We ran RPBE + dilute-defect thermodynamics on RhSi (Pnma) (0.2 at.% excess Rh) (remark: the same calculation in r2SCAN missed its lab check on diffusion in compounds; a lower path may exist) and found that its apparent activation energy for diffusion parallel to c by the Rh vacancy mechanism at 300 °C, formation and migration energies combined is 6.50 eV, its apparent c-axis diffusion activation energy at 300 °C, Rh antisite–vacancy complex mechanism, formation plus migration is 1.40 eV, its apparent c-axis diffusion activation energy at 300 °C, Si antisite–vacancy complex mechanism, formation plus migration is 11.24 eV, its effective activation energy for divacancy-mediated diffusion along the c axis at 300 °C (formation + migration) is 5.03 eV and its E_a,eff for Rh_i-mediated diffusion along [001] at 300 °C (formation + migration) is 3.32 eV.